DFT results

- diffusion of B along the Σ11 (113)[1-10] symmetric tilt GB in fcc Ir: RPBE (remark: the same calculation in r2SCAN missed its lab check) Em(B_i) along [1-10] 2.04 eV, Em(B_i) along [33-2] 2.45 eV
- B diffusion along the coincidence interface of Ru(0001) with Ta-terminated WC-type TaN(0001), 16:13 heterointerface supercell, azimuthal angle 13.9°, misfit strain of 2.2% and 2.2% accommodated in TaN: PBEsol (remark: the same calculation in r2SCAN missed its lab check; an idealized interface) Em(B_i) along [2-1-10] 2.76 eV, Em(B_i) along [01-10] 2.76 eV
- grain-boundary diffusion of B in the bcc Mo Σ13 (510)[001] symmetric tilt boundary: r²SCAN (remark: this method missed its lab check) Em(B_i) along [001] 2.80 eV, Em(B_i) along [1-50] 3.85 eV
- diffusion of B along the Ru(0001)–TiN(111) coincidence boundary, TiN being Ti-terminated, 16:13 heterointerface supercell, azimuthal angle 13.9°, misfit strain of 0.3% and 0.3% accommodated in TiN: RPBE (remark: the same calculation in r2SCAN missed its lab check; an idealized interface) Em(B_i) along [2-1-10] 1.89 eV, Em(B_i) along [01-10] 1.89 eV